Computed values

crystal; system; theory; remark; result
gaseous Te(vinyl)2⁻; doublet, anion of: divinyltellurium; ωB97X-D3(BJ); the ion is at best metastable; "distance from the tellurium centre to a ligand carbon atom 2.263 angstrom; C–Te–C valence angle 138 degrees"
gaseous TeMeF; -; PBE0-D3(BJ); -; "coordination bond length Te-C, central atom to ligand 2.116 angstrom; coordination bond length Te-F, central atom to ligand 1.916 angstrom; IAO atomic charge at the Te center 0.70 e; q_Bader(Te), central atom 0.87 e"
gaseous TeMe(OtBu); -; PBE0-D3(BJ); -; "coordination bond length Te-C, central atom to ligand 2.128 angstrom; coordination bond length Te-O, central atom to ligand 1.962 angstrom; IAO atomic charge at the Te center 0.57 e; q_Bader(Te), central atom 0.78 e"
gaseous TeMe(SiH3); -; PBE0-D3(BJ); -; "coordination bond length Te-C, central atom to ligand 2.150 angstrom; coordination bond length Te-Si, central atom to ligand 2.484 angstrom; IAO atomic charge at the Te center 0.06 e; q_Bader(Te), central atom -0.24 e"
gaseous Te(vinyl)2; -; PBE0-D3(BJ); -; "coordination bond length Te-C, central atom to ligand 2.088 angstrom; IAO atomic charge at the Te center 0.40 e; q_Bader(Te), central atom 0.57 e"